optB88-vdW//rev-vdW-DF2 run on bond-breaking step SiH4* → SiH3* + H* on oxygen-precovered molybdenum (110), 8.0 O nm⁻², surface cell area 1.12 nm² (remark: the same calculation in rev-vdW-DF2 missed its lab check on clean surfaces' barriers; the layer rearranges into a higher form than its reference, and a lower one may exist; the clean surface's value is doubtful; the top lies below the separated reactants or products) finished: transition-state destabilization relative to the clean surface, both energies referenced to the gas (positive = less stable) = 0.58 eV
r2SCAN+rVV10//rev-vdW-DF2 run on the reaction Rh(acac)3* → Rh(acac)2* + acac* on Rh(111) precovered with 10.2 Si per nm², 1.57 nm² cell, acac: acetylacetonate (remark: the same calculation in rev-vdW-DF2 missed its lab check on clean surfaces' barriers; the saddle is mainly another motion than the bond's breaking; the slab's lower magnetic state isn't used; the clean surface's value is doubtful) finished: transition-state destabilization relative to the clean surface, both energies referenced to the gas (positive = less stable) = 0.18 eV
r2SCAN+rVV10//rev-vdW-DF2 run on reaction Ru(PhEt)(chd)* → Ru(PhEt)* + chd* on Ru(0001) precovered with 10.1 H per nm², 1.59 nm² cell, PhEt: ethylbenzene, chd: 1,3-cyclohexadiene (remark: the same calculation in rev-vdW-DF2 missed its lab check on clean surfaces' barriers; the search may have missed a lower arrangement of the layer; the clean surface's value is doubtful; only an estimate, as no saddle converged; it binds differently on the clean surface) finished: transition-state destabilization relative to the clean surface, both energies referenced to the gas (positive = less stable) = 2.53 eV
rev-vdW-DF2 run on reaction Ir(acac)(CO)2* + O* → Ir(CH3C(O)CC(CH3)O)(CO)2* + OH* on Ir(111) precovered with 5.0 O per nm², 1.61 nm² cell, acac: acetylacetonate (remark: this method missed its lab check on clean surfaces' barriers; the clean surface's cell may differ in width) finished: transition-state destabilization relative to the clean surface, both energies referenced to the gas (positive = less stable) = 1.05 eV